{"compound": "Mg2NF", "space_group": "I41/amd", "method": "r2SCAN+rVV10", "ρ_calc [g/cm3]": 3.14, "energy relative to competing phases [meV/atom]": 2, "atomisation energy per atom [eV/atom]": 4.40, "measured": "density = 3.07 g/cm³ (tetragonal, X-ray density, powder X-ray diffraction)"}
{"compound": "PrNi2Sn2", "space_group": "I4/mmm", "method": "r2SCAN+rVV10", "ρ_calc [g/cm3]": 8.17, "energy relative to competing phases [meV/atom]": 49, "Fermi-level density of states [per eV per atom]": 0.67}
{"compound": "tetragonal MgZrBi", "space_group": "P4/nmm", "method": "r2SCAN+rVV10", "ρ_calc [g/cm3]": 7.59, "energy relative to competing phases [meV/atom]": 222, "atomisation energy per atom [eV/atom]": 3.67, "Fermi-level density of states [per eV per atom]": 0.55}
{"compound": "orthorhombic MgPt₂Ge", "space_group": "Cmcm", "method": "r2SCAN+rVV10", "ρ_calc [g/cm3]": 12.71, "energy relative to competing phases [meV/atom]": 55, "atomisation energy per atom [eV/atom]": 5.17, "Fermi-level density of states [per eV per atom]": 0.23}
{"compound": "triclinic Li₅Cr₂V₃O₁₀", "space_group": "P1̄", "method": "r2SCAN+U", "ρ_calc [g/cm3]": 4.24, "energy relative to competing phases [meV/atom]": 33}
{"compound": "hexagonal Hf₂ZnN", "space_group": "P6₃/mmc", "method": "r2SCAN", "ρ_calc [g/cm3]": 11.67, "energy relative to competing phases [meV/atom]": 96, "atomisation energy per atom [eV/atom]": 5.79, "Fermi-level density of states [per eV per atom]": 0.37}
{"compound": "tetragonal Hf₄BN₃", "space_group": "P4/mmm", "method": "r2SCAN", "ρ_calc [g/cm3]": 13.08, "atomisation energy per atom [eV/atom]": 7.38, "Fermi-level density of states [per eV per atom]": 0.229}
{"compound": "triclinic PbCu₃Mg₃Cd₂V₆O₂₄", "space_group": "P1", "method": "r2SCAN+U", "ρ_calc [g/cm3]": 4.56, "energy relative to competing phases [meV/atom]": 3}
{"compound": "Sr3Nd4O9", "space_group": "Cc", "method": "r2SCAN0", "ρ_calc [g/cm3]": 6.67, "energy relative to competing phases [meV/atom]": 41}
{"compound": "monoclinic Sn₂Nb₂O₇", "space_group": "C2/m", "method": "r2SCAN", "ρ_calc [g/cm3]": 5.66, "energy relative to competing phases [meV/atom]": 100, "atomisation energy per atom [eV/atom]": 5.84}
{"compound": "tetragonal In₂CTe", "space_group": "I4̄2d", "method": "r2SCAN", "ρ_calc [g/cm3]": 6.28, "energy relative to competing phases [meV/atom]": 445, "atomisation energy per atom [eV/atom]": 3.47}
{"compound": "rhombohedral Ag₂TcCl₆", "space_group": "R3̄", "method": "r2SCAN+rVV10", "ρ_calc [g/cm3]": 4.33, "energy relative to competing phases [meV/atom]": -30, "atomisation energy per atom [eV/atom]": 3.20}
{"compound": "trigonal CaZn₂Sb₂", "space_group": "P3̄m1", "method": "vdW-DF-cx", "ρ_calc [g/cm3]": 5.52, "energy relative to competing phases [meV/atom]": -11, "Fermi-level density of states [per eV per atom]": 0.03}
{"compound": "tetragonal Tl₂MnSnTe₄", "space_group": "I4̄2m", "method": "r2SCAN+rVV10", "ρ_calc [g/cm3]": 7.07, "energy relative to competing phases [meV/atom]": -9, "atomisation energy per atom [eV/atom]": 3.09}
{"compound": "orthorhombic Na₂CaBi₂Nb₄O₁₅", "space_group": "Cmc2₁", "method": "r2SCAN", "ρ_calc [g/cm3]": 6.02, "energy relative to competing phases [meV/atom]": -5, "atomisation energy per atom [eV/atom]": 5.81}
{"compound": "cubic Ag₄(SeO₄)Te", "space_group": "P2₁3", "method": "r2SCAN", "ρ_calc [g/cm3]": 6.65, "energy relative to competing phases [meV/atom]": 117, "atomisation energy per atom [eV/atom]": 3.20}
{"compound": "Hf3BN2", "space_group": "Cmcm", "method": "r2SCAN", "ρ_calc [g/cm3]": 13.23, "energy relative to competing phases [meV/atom]": 48, "atomisation energy per atom [eV/atom]": 7.34, "Fermi-level density of states [per eV per atom]": 0.28}
{"compound": "monoclinic Tm₂Ta₃Ge₄", "space_group": "P2₁/c", "method": "r2SCAN", "ρ_calc [g/cm3]": 11.88, "energy relative to competing phases [meV/atom]": -68, "Fermi-level density of states [per eV per atom]": 0.39}
{"compound": "monoclinic K₂ThMo₃O₁₂", "space_group": "C2/c", "method": "r2SCAN", "ρ_calc [g/cm3]": 4.72, "energy relative to competing phases [meV/atom]": -4, "atomisation energy per atom [eV/atom]": 5.82, "measured": "density = 4.75 g/cm³ (monoclinically distorted scheelite, experimental)"}
{"compound": "cubic Cd₈Te₇Se", "space_group": "F4̄3m", "method": "r2SCAN+rVV10", "ρ_calc [g/cm3]": 5.74, "energy relative to competing phases [meV/atom]": 7, "atomisation energy per atom [eV/atom]": 2.45}
{"compound": "SrB2O4", "space_group": "Pbcn", "method": "r2SCAN+rVV10", "ρ_calc [g/cm3]": 3.41, "energy relative to competing phases [meV/atom]": 26, "atomisation energy per atom [eV/atom]": 6.66}
{"compound": "tetragonal YNi₂Ga₂", "space_group": "I4/mmm", "method": "r2SCAN+rVV10", "ρ_calc [g/cm3]": 7.20, "energy relative to competing phases [meV/atom]": 41, "atomisation energy per atom [eV/atom]": 4.63, "Fermi-level density of states [per eV per atom]": 0.54}
{"compound": "monoclinic Bi₃Se₂S₂", "space_group": "C2/m", "method": "r2SCAN", "ρ_calc [g/cm3]": 6.68, "energy relative to competing phases [meV/atom]": 124, "Fermi-level density of states [per eV per atom]": 0.41}
{"compound": "orthorhombic YRhGa", "space_group": "Pnma", "method": "r2SCAN", "ρ_calc [g/cm3]": 7.69, "energy relative to competing phases [meV/atom]": -44, "atomisation energy per atom [eV/atom]": 5.08, "Fermi-level density of states [per eV per atom]": 0.57}